PBEsol gives TlBiW2O6 (space group Pmm2) a DOS within ~0.2 eV of E_F of 0.409 states/eV per atom.
HSE06 predicts that wurtzite SiGe (space group P63mc) has a theoretical energy gap of 1.02 eV. In experiments on Si0.5Ge0.5 (alloy, amorphous), the optical gap is 1.43 eV (film, hydrogenated a-Si,Ge:H, about 50 at.% Ge, magnetron sputtered, Tauc plot).
PBE predicts that lanthanum lutetium oxide (space group P3m1, no. 156) has an average volume per atom of 14.9 Å³/atom.
PET-OMat-S+D3(BJ) (machine-learned potential) gives Ca3BiCl3 (space group Pm-3m) an E_form of -1.96 eV atom⁻¹.